According to r2SCAN+rVV10, the etch step (*O)3SiF + FNO(g) → (*O)2SiF2 + *ONO (FNO breaking the Si-O back bond) on α-cristobalite SiO2(101) surface with a coverage of 4.9 F/nm² (1.63 nm² slab model) (remark: charges from the smooth valence density) has a total Bader charge of the gas-derived atoms in the adsorbed product state of -0.47 e.